First-principles data

Compound  Theory  Zero-field splitting D [MHz]  Rhombic splitting E [MHz]
NV⁻ in 3C-SiC with cap Sn+Ge+Ge at (+1.6, +0.4, 0)% strain  PBE spin-spin tensor  1441  153